Computed values

At the HSE06 on r²SCAN+rVV10 geometries level, 2D PbGeTe₂ (SnS prototype), top Ge+Te, bottom Pb+Te (uniform switching path, fixed lattice constants) (remark: not checked against measurements; not at this method's own saddle) shows a switching barrier of 92.95 meV per 4-atom cell. According to LDA, the SnS-type SiS monolayer (uniform switching path, fixed lattice constants) (remark: not checked against measurements; the gap closes away from the polar form, so it's sensitive to the k-mesh) has a switching barrier of 600.68 meV per 4-atom cell. According to r2SCAN, 1L SiGeSeTe (SnS-type, top Si/Se, bottom Ge/Te) (uniform switching path, fixed lattice constants) (remark: not checked against measurements; the gap closes away from the polar form, so it's sensitive to the k-mesh) has a switching barrier of 747.03 meV per 4-atom cell. At the PBEsol level, 2D SnSiTe₂ (SnS prototype), top Si+Te, bottom Sn+Te (uniform switching path, fixed lattice constants) (remark: not checked against measurements) shows a switching barrier of 40.44 meV per 4-atom cell.